First-principles data

| Formula | Symmetry | System | Method | Result |
|---|---|---|---|---|
| TiRuPtZn | I-4m2 | with the lattice vectors of TiCoPtZn | LDA | density of states within about 0.4 eV of the Fermi energy 0.192 states/eV per atom |
| Hf$_3$ZrO$_8$ | Amm2 | (001) in-plane biaxial strain of +1% | r²SCAN | computed band gap 4.79 eV |
| GaBr2I | C2/m | at 4 GPa | r²SCAN+D3(BJ) | unit cell dimension a 11.81 angstrom; cell parameter along the b axis 6.973 angstrom; cell length c 7.018 angstrom; volumetric mass density 4.917 g/cm³; average nearest-neighbor distance ⟨d$_{NN}$⟩ 2.348 angstrom; shortest Ga–neighbor distance in the first coordination shell 2.257 angstrom |
| Cs4In4Po3Te | Cm | - | PET-MAD-S 1.6 (machine-learned potential) | mean atomic volume 44.1 Å3/atom |